Cl/Si(100)-(2×1) (two Cl per dimer, one on each atom), one impact of a neutral 5 eV F atom, normal incidence aimed 1.91 Å from one Si and 0.14 Å from another, these lying 1.2 Å and 2.5 Å below the top respectively, slab at 0 K, host's highest atom as depth zero with negative values above it by r2SCAN molecular dynamics (remark: the total energy wasn't well conserved; one trajectory, not a mean) -> slab KE at t = 1.2 fs 0.00 eV, slab KE at t = 9.7 fs 0.01 eV, slab KE at t = 18.1 fs 0.02 eV, slab KE at t = 26.6 fs 0.01 eV, slab KE at t = 34.9 fs 0.02 eV, slab KE at t = 42.9 fs 0.05 eV